crystal & symmetry & theory & remark & net magnetic moment μ [μB per atom] \\
\hline
Co$_{3}$O$_{8}$Te & R$\bar{3}$m, No. 166 & r2SCAN+rVV10 & the magnetic order is undecided & 0.0 \\